| formula | symmetry | system | theory | result |
|---|---|---|---|---|
| FeCl₂F₆ | R3̄ | - | r2SCAN+D3(BJ) | electronic density of states near the Fermi level (within about 0.2 eV) 0.593 states/eV per atom; spin polarization P close to the Fermi level 99.99 %; maximum site-projected spin moment 2.493 Bohr magnetons |
| ilmenite-type NiTiO₃ | - | uniaxial [0001] strain of +2%, laterally clamped | PBEsol+DMFT | largest lasting magnetic moment of any d shell in the paramagnetic regime 1.863 Bohr magnetons; maximum equal-time d-shell moment 1.904 Bohr magnetons |
| Na2Rb2TeSe | Imma | - | GGA-PBEsol | ΔEf -0.95 eV/atom |
| Ta2GeSeTe | P3m1 | - | rev-vdW-DF2 | electronic density of states near the Fermi level (within about 0.2 eV) 0.322 states/eV per atom; Hill shear modulus 27.88 GPa; Young's modulus (Voigt–Reuss–Hill average) 70.67 GPa; C11 126.9 GPa; C12 35.75 GPa; C13 24.03 GPa |